| Crystal | Case | Functional | Remark | Fermi-level-independent charge state in the band gap of amorphous InGaZnO₄ [e] |
|---|---|---|---|---|
| an O vacancy with added Cl near the interface of amorphous SiO2 on amorphous InGaZnO4 | 0.3 Å into the amorphous SiO2 from interface 1 | HSE06 | one site in one model; shallow levels aren't counted | 1 |